DFT results

Formula  Space group  Case  Theory  Result
orthorhombic ordered Zr0.5Ti2.5N4  Cmmm, No. 65  -  r²SCAN  volume 10.8 Å³/atom
tetragonal Pt5GaAs  P4/mmm, No. 123  +3% [100]/[001] shear strain  r²SCAN  density of states within about 0.2 eV of the Fermi level 0.161 states/eV per atom; energy relative to the unstrained cell 3.350 meV/atom; shear stress 2.258 GPa
monoclinic ordered LiBa0.5Sr0.25Ca0.25Bi  C2/m, No. 12  -  PBEsol  volume 29.2 Å³/atom
monoclinic YHO2  -  -  HSEsol  calculated smallest direct gap 5.742 eV